{"formula": "TeSe3O8", "sg": "Ama2", "xc": "PET-OMat-S+D3(BJ) (machine-learned potential)", "remark": "without LO-TO splitting", "highest-frequency Γ mode without LO–TO splitting [1/cm]": 861}